DFT results

When Cd₃HgS₂Se₂ in R3m (ε_biax = +1.6% in the (112̄0) plane, all other strains zero) is calculated with PET-OMat-S (machine-learned potential), the E(ε) − E(0) is 4.677 meV per atom and the ⟨σ∥⟩ (tension positive) is 1.607 GPa. We ran r2SCAN+rVV10 on LiLuRhSb in F-43m and found that its harmonic average of the effective mass of holes over crystal directions is 0.242 m0. We ran HSE06 on Cu2ZnSnS4 in Pmn21 (at 12 GPa) and found that its maximum first-shell bond length around zinc is 2.266 Å and its relative change in volume ΔV/V0 is -11.73 %. We ran PBEsol on Li₂HgSiSe₄ in Pmn2₁ and found that its electron band mass is 0.19 m0. When BeCu₂SnSe₄ (beryllium copper tin selenide) in Ama2 is calculated with PET-OMat-S (machine-learned potential), the bulk modulus B0 is 55 GPa. When Ir4MgZnTi2 in I4/mmm is calculated with HSE06 (remark: doubtful: it includes the strain energy of another functional's geometry), the formation energy from the elements is -0.88 eV/atom. When GaAl₂As₃ (gallium aluminum arsenide) in P3m1 (ε_biax = +1.2% in the (0001) plane) is calculated with r2SCAN+D3(BJ), the harmonic average of the effective mass of holes over crystal directions is 0.244 m0. We ran rev-vdW-DF2 on PdSBr in C2/m and found that its lowest q = 0 optical phonon frequency ν_opt (minus sign if imaginary) is 46.89 1/cm. When Ca₂PH in P4/nmm is calculated with PET-OMat-S (machine-learned potential), the formation energy from the elements is -0.91 eV/atom. When intermetallic AuAg₂Sn₄ in C2/m (ε_biax = +1.5% in the (001) plane) is calculated with GAM, the DOS within ~0.2 eV of EF is 0.410 states/eV per atom. We ran N12 on C₁₄H₈Se₂ in Pbca (at 2 GPa) and found that its calculated band gap is 2.39 eV. When CrPt3Se8 in C2/m is calculated with vdW-DF-cx, the DOS within ~0.4 eV of EF is 0.268 states/eV per atom, the spin polarization ratio near the Fermi energy is 16.45 % and the largest local magnetic moment (spin contribution) is 2.794 μB.